Simulation summary

- ScNbTe4 [#187]: PBE+D3(BJ) softest optical mode frequency at q = 0 (negative if unstable) 23.13 cm^-1